First-principles data

With r2SCAN on HSE06 geometries, we obtain for Lu on Hf's site next to Nb on Hf's site in monoclinic HfO2 (space group P21/c) (charge +1, spin 1/2, about C1 symmetry, nucleus: O with 3 Hf at 2.06 to 2.16 Å, 2.65 Å from the atom with the most spin) (remark: the sign means little, as η is near 1) a quadrupole coupling eQVzz/h of ¹⁷O of 1.16 MHz.